Computed values

PBEsol on HSE06 geometries run on tetragonal strontium titanate (space group I4/mcm, #140), Tc_{Ti} defect, charge state +2, total spin 1/2, approximate point group C1 (remark: some of the distortion may be the host's own) finished: sum of O atomic spin populations = 0.32 electrons, sum of Sr atomic spin populations = 0.01 electrons, sum of Tc atomic spin populations = 0.59 electrons, sum of Ti atomic spin populations = 0.08 electrons
PBEsol on rescaled r2SCAN geometries run on Ir (space group Fm-3m), cleavage through a sheet of Pd on Ir sites in the (111) plane, 3.91 Pd per nm² or 1 per 4 primitive cells of the plane, neutral cell, cut between atomic planes 2.22 Å apart (remark: not checked against measurements) finished: W_sep(with Pd) − W_sep(pure) per Pd atom for rigid cleavage = -0.45 eV, maximum traction under rigid separation (estimated at the r2SCAN peak-traction opening) = 41.5 GPa, estimated change in peak cohesive stress (σ_max − σ_max,pure)/σ_max,pure at the r2SCAN peak-traction opening = -7.2 %
r2SCAN run on Ru (space group P63/mmc), F-F pair (F off-centre on a vacant Ru site), 96-site supercell, 2.34 Å apart, on lattice sites 2.65 Å apart, sharing no host neighbours, one F beside 2 Ru, one F beside 3 Ru finished: shortest of the 2 different F off-centering distances d_off = 0.79 Å, largest of the 2 distinct F off-site displacements = 1.02 Å
PBEsol run on polar orthorhombic (Pca21) Hf0.5Zr0.5O2 with Zn on 3.12% of the cation sites and compensating vacancies on 1.56% of the O sites, (111) film at -2% biaxial strain, one quasi-random Zr16Hf15ZnO63 cell, uniform polarization reversal through the tetragonal structure (remark: the same calculation in r2SCAN+rVV10 missed its lab check; the tetragonal structure is distorted; real films switch at far lower fields) finished: theoretical intrinsic coercivity from the steepest slope of the polarization-reversal path, forward = 12.7 MV/cm, intrinsic Ec from the steepest slope of the path (backward) = 8.2 MV/cm
r2SCAN run on 4H-SiC (space group P63mc), Ga on Si's site next to a vacancy of C, 4H polytype, charge +1, on the C site with 4 Si at 1.89 Å and the Si site with 4 C at 1.89 to 1.90 Å, atom: Si with 3 C at 1.86 Å, 2.0 Å from the defect (remark: the vacancy's electrons may be shared out unevenly) finished: ground-state partial charge on silicon from Bader analysis = 2.19 e, shift in the QTAIM atomic charge of Si from its value in the defect-free crystal = -0.57 e
PBEsol on HSE06 geometries run on α-quartz silica (space group P3_221, #154), Hf_{Si}–N_{O}, charge +2, spin 1/2, about C1 symmetry, nucleus: O with 2 Si at 1.58 to 1.61 Å, 3.46 Å from the atom with the most spin finished: isotropic part of the ¹⁷O hyperfine tensor = -1.27 MHz, uniaxial hyperfine constant b of the oxygen-17 nucleus (A∥ = a + 2b) = -3.81 MHz, ¹⁷O quadrupolar coupling constant CQ = -4.86 MHz, atomic spin population (Voronoi partitioning) = 0.021 electrons
DLPNO-CCSD(T)/CBS//B3LYP-D4 plus ωB97M-V/SMD solvation run on SiF3-SiH3 + ClO⁻ reaction in water (Si–Si bond oxidation, silicon cluster model), with 3 extra water molecules treated explicitly, 1 mol L⁻¹ etchant, oxidation via a multistep mechanism (remark: this method missed its lab check; no saddle was found, so a constrained structure stands in for it) finished: ΔG‡(TS1) vs. separated reactants (Si–O formation + H transfer, 25 °C) = 47.1 kJ/mol
r2SCAN on HSE06 geometries run on gallium nitride (GaN), Li_{Ga}–S_{N}, charge +1, spin 1, about Cs symmetry, nucleus: Ga with 3 N at 1.91 to 1.93 Å and 1 S at 2.29 Å, 4.87 Å from the atom with the most spin finished: ⁶⁹Ga quadrupolar coupling constant CQ = 34.8 MHz, atomic spin population (Voronoi partitioning) = 0.004 electrons
r2SCAN run on amorphous Ga-Zn mixed oxide with a molar Ga-to-Zn ratio of 2:1, O atom (bonded to 2 Ga and 1 Zn; 3.43 Å from the defect) at an O vacancy holding two H (charge +2; as one H on metal and a hydroxyl; the missing O was bonded to 2 Ga and 1 Zn; nearest metals Zn at 1.7 Å, Ga at 1.8 Å, Ga at 3.1 Å, Ga at 3.3 Å and Ga at 3.3 Å) (remark: not checked against measurements; a learned potential made the glass; includes a lasting rearrangement of the glass; without the cell's charged background, about 0.2 eV higher per unit of positive charge; with the core hole its sign may differ) finished: initial-state O 1s binding energy relative to the average for oxygen in the defect-free film = -0.07 eV, O 1s binding energy shift in the initial-state approximation, relative to the same atom without the defect = -0.03 eV
transition-state theory with Eckart tunneling on CCSD(T)//ωB97X-D3(BJ) run on insertion reaction SiH2Cl2 + GeH2 → GeH2ClSiH2Cl in the gas phase (remark: the same calculation in ωB97M-V missed its lab check on rates; may be far slower at low pressure; its basis overbinds saddles with such heavy atoms, so the barrier is probably too low) finished: log10 k at 100 °C (high-pressure limit, k in cm³ molecule⁻¹ s⁻¹) = -15.6, log10 k at 200 °C (high-pressure limit, k in cm³ molecule⁻¹ s⁻¹) = -15.2, log10 k at 300 °C (high-pressure limit, k in cm³ molecule⁻¹ s⁻¹) = -14.9, log10 k at 400 °C (high-pressure limit, k in cm³ molecule⁻¹ s⁻¹) = -14.6
r2SCAN on HSE06 geometries run on hexagonal La2O3 (space group P-3m1), F on O's site next to a vacancy of La, charge -3, spin 1/2, on the O site with 4 La at a mean 2.39 Å, about Cs symmetry finished: sum of F atomic spin populations = 0.06 electrons, sum of La atomic spin populations = 0.53 electrons, sum of O atomic spin populations = 0.42 electrons
PBEsol ΔSCF on r2SCAN geometries run on metal-insulator-metal stack of monoclinic (010) HfO2 with (001) TiN electrodes and an additional oxygen dose of 7.5 × 10¹⁴ atoms/cm², O atom (bonded to 1 Al at 1.83 Å and 2 Hf at 2.02 to 2.19 Å; bonded to the added Al; 1.9 Å into the monoclinic HfO2(010) from the electrode's outer plane) at Al on Ti's site (in the electrode's outer plane) in a stack (remark: atoms' shifts narrowly missed their lab check; one small model of the interface; the shift's zero is unsure by a few tenths of an eV) finished: O 1s binding energy shift referenced to the average in defect-free monoclinic HfO2(010) at 3–5.5 Å from the metal = -0.48 eV, initial-state binding-energy shift ΔE_init of O 1s w.r.t. the site average in pristine m-HfO2(010) at a distance of 3 to 5.5 Å from the metal = -0.42 eV, O 1s ΔBE, final-state part (ref. mean line 3–5.5 Å from the metal in defect-free m-HfO2(010)) = -0.06 eV
r2SCAN run on cubic cobalt disilicide (CoSi2) (space group Fm-3m, #225), vacancy-assisted Hf migration, Hf_Co + V_Co start, lowest-energy pair with Hf on the Si site, rich limits from the elemental phases or spontaneous vacancy formation, competing phases ignored (remark: this method missed its lab check; a structure wasn't relaxed in its final electronic state; an upper bound; diffusion in real samples may be far faster) finished: diffusion activation energy at the equilibrium vacancy concentration under Co-rich conditions = 3.72 eV, diffusion activation energy at the equilibrium vacancy concentration under Si-rich conditions = 2.49 eV
ωB97M-V/SMD//B3LYP-D4 run on Ge-Si bond breaking by H2O, with assistance from NH3, in the water-solvated Ge(OH)3-SiH3 cluster model of SiGe, 3 extra explicit H2O, [etchant] = 1 M, associative pathway (remark: this method missed its lab check; ωB97M-V's barriers for Ge and SiGe are far above those from measured etch rates) finished: effective activation Gibbs energy at 25 °C (maximum rise above the lowest preceding minimum, reactants included) = 120.8 kJ/mol, log10 of the pseudo-first-order Eyring rate constant per bond in s⁻¹ at 25 °C and 1 mol/L etchant = -8.4, log10 k_Eyring (second order, per bond, k in L mol⁻¹ s⁻¹, dilute limit, 25 °C) = -8.4
r2SCAN with semicore states run on a-In–Ga–Zn–O with cation ratio In:Ga:Zn = 2:1:3, Zn atom (bonded to 5 O at 2.00 to 2.14 Å), melt-quench model no. 7, without defects (remark: such values missed their lab check; a learned potential made the glass) finished: C_Q (e²qQ/h) of ⁶⁷Zn = 7.4 MHz
r2SCAN ΔSCF on r2SCAN+rVV10 geometries run on clean β-Si3N4(0001) surface, Hf atom (bonded to 3 N and C, and to 3 N of the surface) of intact adsorbed HfCp(NMe2)3, surface coverage 0.67 nm⁻² (remark: not checked against measurements; the surface is metastable, as it has a lower form; partly dissociated, with a bond stretched by over 18%; at best metastable, as a reacted form is lower; less sure, as electrons probably drifted into a level that the hole pulls down; less sure for a transition metal in a compound) finished: Hf 4f7/2 core-level shift relative to Hf bonded to 3 N and 5 C in gas-phase HfCp(NMe2)3 = 1.78 eV, final-state (screening) part of the Hf 4f7/2 shift (relative to Hf bonded to 3 N and 5 C in gaseous HfCp(NMe2)3) = -1.22 eV